Calculated properties

ZrTi4Fe5 [P4/mmm], neutral Ti vacancy (site 1 of 2), 40-atom cell, from the pure elements | HSE06 (remark: doubtful: it includes the strain energy of another functional's geometry) | formation energy: 5.15 eV
Zn2CdMg3O6 [#21], neutral F_i defect, 24-atom cell, from the pure elements | HSE06 (remark: doubtful: it includes the strain energy of another functional's geometry) | formation energy: 0.58 eV
TlIn4I5 [Immm], neutral I vacancy (site 1 of 3), 30-atom cell, from the pure elements | PET-OMat-S (machine-learned potential) | formation energy: 2.07 eV
AlGa2LaMg [#119], neutral V_Mg defect, 25-atom cell, from the pure elements | r2SCAN | formation energy: 0.98 eV